Simulation summary

| formula | space group | case | functional | remark | result |
|---|---|---|---|---|---|
| Bi1 Ga1 O6 Te1(0001) surface | P312 | - | r2SCAN meta-GGA | - | ionization potential (IP) 5.55 eV |
| Br1 S1 V1 | I-4m2 | - | r2SCAN meta-GGA | - | bulk modulus 39 GPa |
| Ni6 Ti7(10-11) surface | R-3m | - | r2SCAN meta-GGA | - | γ_surf 2.31 J/m2 |
| scheelite strontium tungstate | - | - | r²SCAN's bands fitted to HSE06's (with spin-orbit coupling) | - | Eg used (HSE06+SOC) 6.13 eV |
| Cl4 H8 Hg1 N2 | Cmce | - | HSE06+D3 | - | net magnetic moment μ 0.00 μB per atom |
| Ga3 Mn2 | P4/m | - | phonons alone in PBEsol, with the spins held in order, at 300 K | - | electronic mean free path ℓ (300 K, phonon scattering only) 2.1 nm; resistivity due to electron-phonon scattering at room temperature 132.05 μΩ cm |
| CaCdO2 | Pmma | start: HSE06 | G₀W₀@HSE06 (with r²SCAN's spin-orbit coupling added) | - | smallest direct quasiparticle gap from G0W0 on top of HSE06, including SOC 3.94 eV; minimum direct gap minus fundamental gap (G0W0 on HSE06, with spin-orbit coupling) 0.92 eV |
| Cd5 S1 Se4 | P3m1 | - | HSE06 hybrid DFT | or more | maximum effective mass of holes over all directions with the HSE06 hybrid functional 50 mₑ |